[r2SCAN+rVV10] tetragonal AgGaGeSe4 in No. 82, (110) facet, top layer a half-occupied layer of Se, then Ge, from the bulk band edges: E_vac − E_VBM = 6.0 eV
[r2SCAN+rVV10 with HSE06 band edges] zinc-blende AlSb, Al-on-Sb antisite defect (AlSb) (remark: further charges may be stable): no. of unpaired electrons for defect charge 0 = 0.00, no. of unpaired electrons for defect charge -1 = 1, no. of unpaired electrons for defect charge -2 = 0.00
[DFT (r2SCAN)] monoclinic Al4O8Si in No. 12, neutral O vacancy defect (VO), 4i, frac. coords. 0.44 0 0.07, μ_O at the O-rich limit: E_f (unrelaxed) = 6.94 eV, net moment change = 0.0 Bohr magnetons
[hybrid DFT (HSE06)] 4H-SiC in P63mc, Sc on Si's site next to a vacancy of Si (remark: Sc_Si–v_Si(-1) can rearrange into a lower defect; Sc_Si–v_Si can rearrange into a lower defect; v_Si can rearrange into a lower defect): binding energy of the complex for Fermi energy at mid-gap (energy released on pairing) = -0.03 eV